Simulation summary

- ScLiK2Cl6(100) surface (I4/m), 10.3 Å thin film: MACE-MPA-0+D3(BJ) (machine-learned potential) surface formation energy 0.4 J/m²